Relaxed structures from a DFT study of the reaction Si* + HfCl4(g) → [1 Hf in Si's place]* + SiCl4(g) at a top Si atom (originally bonded to 4 O) on amorphous SiO2 with 1.4 free OH per nm²

They can include metastable forms and reference structures, such as a clean host or a free molecule. Learned potentials proposed many of the starting structures, and made any amorphous part.

A slab (H8HfO58Si28), relaxed in r2SCAN+rVV10 with the first 34 atoms held:
95
Lattice="12.0481 0 0 -0.1842 12.0409 0 0 0 30" pbc="T T F"
H 6.495 8.504 6
H 1.397 2.37 6.221
H 5.891 4.253 6.189
H 11.44 11.547 6.235
O 0.269 11.591 6.618
O 0.771 2.226 6.933
O 8.161 3.645 7.092
H 10.633 4.226 7.212
Si 6.606 3.958 7.436
Si 6.571 8.685 7.449
Si 0.771 0.764 7.654
O 7.192 10.182 7.744
H 2.94 4.14 7.884
Si 9.444 3.98 8.027
O 5.941 2.668 8.148
O 7.549 7.546 8.092
O 5.076 8.57 8.086
O 2.237 0.405 8.21
O 6.488 5.182 8.481
O 9.145 0.083 8.704
O 11.695 0.874 8.784
O 9.067 5.368 8.81
O 3.884 10.753 8.875
O 9.703 2.679 8.951
Si 7.654 6.183 8.968
Si 7.948 10.878 9.001
Si 3.326 0.06 9.346
Si 10.2 1.178 9.301
Si 4.285 9.267 9.312
O 8.806 9.659 9.647
O 2.968 8.441 9.835
O 6.863 11.426 10.101
O 5.329 9.28 10.562
O 2.308 11.819 10.685
Si 3.058 4.284 9.363
O 3.128 5.878 9.526
O 4.476 1.135 9.639
Si 5.376 2.457 9.63
O 4.425 3.691 10.028
O 1.828 3.625 10.204
O 7.337 6.413 10.538
O 6.701 2.365 10.557
Si 2.862 7.033 10.597
O 10.387 1.07 10.879
O 1.398 6.79 11.241
Si 9.113 9.47 11.261
O 9.13 3.202 11.608
O 10.556 10.066 11.643
O 11.8 3.195 11.739
Si 1.368 3.337 11.743
O 4.085 7.113 11.67
Si 7.052 11.556 11.703
Si 7.709 2.47 11.788
O 8.972 7.945 11.789
Si 10.482 2.305 11.933
Si 5.009 8.429 11.95
Si 7.665 6.993 12.01
Si 1.987 0.289 12.15
O 7.968 10.297 12.076
O 8.147 0.867 12.171
O 2.033 1.929 12.237
O 0.276 11.87 12.436
O 6.417 7.906 12.541
O 5.737 11.839 12.598
O 1.747 4.643 12.667
Si 1.133 6.181 12.73
O 6.926 3.04 13.04
O 4.228 9.384 12.973
Si 11.266 10.744 12.95
O 7.884 5.848 13.126
O 11.656 6.066 13.264
O 2.78 11.652 13.252
O 10.352 1.631 13.362
O 0.115 9.573 13.63
O 1.809 7.335 13.681
Si 9.143 0.574 13.941
O 10.049 11.332 13.897
Si 3.544 10.43 14.002
Si 6.171 0.001 14.257
O 7.576 11.655 14.382
Si 1.146 8.628 14.479
Si 7.198 2.664 14.608
O 6.012 1.532 14.849
Si 7.786 5.647 14.766
O 8.577 1.859 14.874
H 6.475 7.443 14.882
O 2.435 9.584 14.867
O 4.79 11.098 14.856
Hf 11.21 6.263 15.161
O 7.307 4.144 15.256
O 9.276 5.988 15.31
O 6.662 6.64 15.372
O 0.192 7.927 15.592
O 0.061 4.846 16.05
H 0.07 3.912 16.252

A slab (H8HfO58Si28), relaxed in r2SCAN+rVV10 with the first 34 atoms held:
95
Lattice="12.0481 0 0 -0.1842 12.0409 0 0 0 30" pbc="T T F"
H 6.495 8.504 6
H 1.397 2.37 6.221
H 5.891 4.253 6.189
H 11.44 11.547 6.235
O 0.269 11.591 6.618
O 0.771 2.226 6.933
O 8.161 3.645 7.092
H 10.633 4.226 7.212
Si 6.606 3.958 7.436
Si 6.571 8.685 7.449
Si 0.771 0.764 7.654
O 7.192 10.182 7.744
H 2.94 4.14 7.884
Si 9.444 3.98 8.027
O 5.941 2.668 8.148
O 7.549 7.546 8.092
O 5.076 8.57 8.086
O 2.237 0.405 8.21
O 6.488 5.182 8.481
O 9.145 0.083 8.704
O 11.695 0.874 8.784
O 9.067 5.368 8.81
O 3.884 10.753 8.875
O 9.703 2.679 8.951
Si 7.654 6.183 8.968
Si 7.948 10.878 9.001
Si 3.326 0.06 9.346
Si 10.2 1.178 9.301
Si 4.285 9.267 9.312
O 8.806 9.659 9.647
O 2.968 8.441 9.835
O 6.863 11.426 10.101
O 5.329 9.28 10.562
O 2.308 11.819 10.685
Si 2.985 4.294 9.358
O 3.06 5.886 9.53
O 4.48 1.143 9.648
Si 5.342 2.5 9.631
O 4.347 3.701 10.007
O 1.754 3.642 10.21
O 7.364 6.411 10.546
O 6.61 2.594 10.623
Si 2.856 7.044 10.609
O 10.453 1.081 10.873
O 1.405 6.827 11.293
Si 9.108 9.501 11.279
O 9.152 3.234 11.559
O 4.095 7.117 11.667
O 10.528 10.124 11.739
Si 7.071 11.602 11.684
Si 7.723 2.497 11.764
Si 1.363 3.339 11.768
O 8.988 7.968 11.797
O 8.118 0.916 11.915
Si 10.457 2.304 11.928
O 11.801 3.179 11.86
Si 5.034 8.424 11.947
Si 7.7 6.989 12.018
O 7.954 10.318 12.082
Si 2.023 0.297 12.16
O 2.068 1.938 12.233
O 6.434 7.882 12.543
O 0.316 11.885 12.496
O 5.781 11.879 12.631
O 1.776 4.647 12.681
Si 1.179 6.189 12.773
O 4.284 9.389 12.987
Si 11.327 10.745 13.022
O 7.941 5.852 13.144
O 7.141 2.966 13.164
O 2.841 11.667 13.25
O 10.245 1.607 13.349
O 11.712 6.089 13.332
O 0.201 9.547 13.612
O 1.888 7.318 13.737
Si 3.616 10.453 14.006
O 10.22 11.338 14.115
Si 9.297 0.543 14.191
Si 6.248 0.032 14.266
O 7.679 11.694 14.328
Si 1.23 8.636 14.5
Si 7.39 2.623 14.734
Si 7.862 5.648 14.788
H 6.428 7.343 14.849
O 2.508 9.607 14.879
O 4.866 11.121 14.865
O 6.159 1.523 14.953
O 8.731 1.783 15.167
Hf 11.268 6.309 15.221
O 7.486 4.128 15.325
O 9.325 6.074 15.342
O 6.676 6.58 15.376
O 0.264 7.97 15.626
O 0.036 4.867 16.144
H 0.798 4.367 16.424

A slab (H8HfO58Si28), relaxed in r2SCAN+rVV10 with the first 34 atoms held:
95
Lattice="12.0481 0 0 -0.1842 12.0409 0 0 0 30" pbc="T T F"
H 6.495 8.504 6
H 1.397 2.37 6.221
H 5.891 4.253 6.189
H 11.44 11.547 6.235
O 0.269 11.591 6.618
O 0.771 2.226 6.933
O 8.161 3.645 7.092
H 10.633 4.226 7.212
Si 6.606 3.958 7.436
Si 6.571 8.685 7.449
Si 0.771 0.764 7.654
O 7.192 10.182 7.744
H 2.94 4.14 7.884
Si 9.444 3.98 8.027
O 5.941 2.668 8.148
O 7.549 7.546 8.092
O 5.076 8.57 8.086
O 2.237 0.405 8.21
O 6.488 5.182 8.481
O 9.145 0.083 8.704
O 11.695 0.874 8.784
O 9.067 5.368 8.81
O 3.884 10.753 8.875
O 9.703 2.679 8.951
Si 7.654 6.183 8.968
Si 7.948 10.878 9.001
Si 3.326 0.06 9.346
Si 10.2 1.178 9.301
Si 4.285 9.267 9.312
O 8.806 9.659 9.647
O 2.968 8.441 9.835
O 6.863 11.426 10.101
O 5.329 9.28 10.562
O 2.308 11.819 10.685
O 3.344 3.46 8.396
O 4.502 1.123 9.656
Si 5.513 2.372 9.672
O 3.332 5.757 9.654
Si 3.386 4.15 9.861
O 6.932 2.163 10.451
O 4.775 3.587 10.476
O 7.334 6.405 10.535
O 2.076 3.647 10.628
Si 2.938 7.003 10.612
O 10.42 1.077 10.879
O 1.504 6.657 11.285
Si 9.13 9.44 11.252
O 10.579 10.019 11.637
O 9.199 3.171 11.689
O 4.134 7.129 11.697
Si 7.072 11.52 11.705
Si 7.79 2.401 11.775
O 9.006 7.909 11.762
O 11.868 3.164 11.853
Si 10.548 2.262 11.988
Si 7.684 6.984 12.001
Si 5.055 8.441 11.968
Si 1.423 3.295 12.052
O 7.98 10.256 12.07
Si 2 0.231 12.187
O 8.219 0.797 12.219
O 0.284 11.808 12.427
O 2.039 1.849 12.478
O 6.468 7.924 12.527
O 5.768 11.811 12.607
Si 1.17 6.166 12.81
O 6.895 2.975 12.95
O 1.723 4.614 12.985
O 4.27 9.358 13.015
Si 11.269 10.697 12.955
O 7.887 5.831 13.112
O 11.662 6.127 13.273
O 2.794 11.565 13.256
O 10.422 1.55 13.397
O 1.84 7.35 13.716
O 0.125 9.548 13.663
Si 9.146 0.528 13.916
O 10.034 11.265 13.883
Si 3.57 10.385 14.044
Si 6.003 12.009 14.27
O 7.585 11.623 14.423
Si 7.174 2.639 14.533
Si 1.161 8.623 14.524
Si 7.781 5.633 14.748
O 6.003 1.512 14.822
O 8.567 1.861 14.784
O 2.455 9.563 14.923
O 4.805 11.081 14.885
O 7.262 4.121 15.181
Hf 11.199 6.276 15.167
O 9.262 5.977 15.32
H 6.791 6.566 15.296
O 0.206 7.915 15.634
O 0.043 4.841 16.032
H 0.065 3.891 16.136
